rhombohedral ordered Cs0.5Rb1.5LiInCl6 in R3m | r²SCAN | E_form -1.92 eV per atom
hexagonal Zr6FeTeS in P-6 | r²SCAN | E_form -0.65 eV per atom
monoclinic PdNb2S6 in C2/m, atomically thin sheet, 1 layer | PBE+D3(BJ) | E_form -0.83 eV per atom
rhombohedral Nb3Cr3Ga2 in R32 | RPBE (remark: doubtful: it includes the strain energy of another functional's geometry) | E_form 0.00 eV per atom
tetragonal Ti2AgIn in P4mm | LDA | E_form -0.07 eV per atom
monoclinic MgPb3I8 in P2/m | PET-OMat-S+D3(BJ) (machine-learned potential) | E_form -1.04 eV per atom
monoclinic InAl3Ga2N6 in Pm | LDA (remark: doubtful: it includes the strain energy of another functional's geometry) | E_form -1.06 eV per atom
monoclinic ordered PdGe0.5Si0.5 in P21 | RPBE (remark: doubtful: it includes the strain energy of another functional's geometry) | E_form -0.32 eV per atom
monoclinic ordered RbSn2Cl2.5Br2.5 in Cm | LDA | E_form -1.40 eV per atom
HfSSe in P21/m | PBE+D3(BJ) | E_form -1.51 eV per atom
LiCu2P2 in I4/mmm | GGA-PBE | E_form -0.33 eV per atom
tetragonal Bi2O2Te (bismuth oxytelluride) in I4/mmm | GGA-PBEsol | E_form -0.93 eV per atom